Calculated properties

## TaNiSi in R-3m, (10-11) surface, 6.6 Å film
PBEsol results
work function φ: 4.80 eV

## Hf2MoRu intermetallic in P4/mmm, #123, (1 1 0) facet, film thickness 11.4 Å
r2SCAN+SOC results
work function φ: 4.29 eV

## Ta8Rh intermetallic in I4/mmm, #139, (1 0 0) facet, film thickness 9.7 Å
HSEsol results
work function φ: 3.94 eV

## vanadium tin oxide (VSnO4) in I41md, #109, (1 1 0) facet, film thickness 6.9 Å
r2SCAN results
work function φ: 5.54 eV

## Co3NiCu3 intermetallic in R3m, #160, (11-20) facet, film thickness 3.7 Å
r2SCAN results
work function φ: 4.36 eV

## Ru2PtAl3 intermetallic in P4/mmm, #123, (1 0 1) facet, film thickness 11.4 Å
r2SCAN+SOC results
work function φ: 3.91 eV

## Sc2TeS (11-20) surface in R3m, #160, film thickness 5.6 Å
PBEsol results
work function φ: 3.57 eV

## cadmium zinc selenide (CdZn2Se3), neutral Zn vacancy in a sheet, 36-site supercell
r2SCAN results
work function φ: 6.40 eV

## Mg3RhGa2 in Immm, (001) surface, 7.7 Å film
r2SCAN results
work function φ: 3.64 eV

## CaMgBi intermetallic, thin (100)-oriented layer, thickness ≈ 9 Å, indices referred to the ordered cell, Sr substituted for the outermost Ca
r2SCAN results
work function φ: 3.47 eV

## CoPtNi3Al3 intermetallic in P4mm, #99, (1 1 0) facet, film thickness 8.0 Å
HSE06 results
work function φ: 4.84 eV

## Ti7Sn4 in R-3m, (10-11) surface, 14.3 Å film
PBEsol results
work function φ: 3.84 eV

## AgCuAl4 intermetallic in P3m1, #156, (11-20) facet, film thickness 8.5 Å
MVS results
work function φ: 4.03 eV

## barium bismuth iodide (Ba4BiI5) in Immm, #71, (1 0 0) facet, film thickness 7.7 Å
BEEF-vdW results
work function φ: 3.37 eV

## Ru4Rh3 intermetallic in P63/m, #176, (0001) facet, film thickness 4.3 Å
LDA results
work function φ: 5.20 eV

## L10 RhV (1 1 0) surface, film thickness 21.0 Å
WC results
work function φ: 4.68 eV